compound & system & functional & remark & migration barrier of the Si self-interstitial (along [1-10]) [eV] & migration barrier of the Si self-interstitial (along [33-2]) [eV] \\
\hline
Si self-diffusion along the Σ11 (113)[1-10] symmetric tilt grain boundary in diamond-cubic Si & charge 0 & DD-PBE0 & not checked against measurements & 0.37 & 0.42 \\